Simulation summary

Within PBE, Ge₃Si₃TiW₂ (Cm) is found to have a D(E) averaged from about 0.2 eV below to about 0.2 eV above E_F of 0.307 states/eV per atom.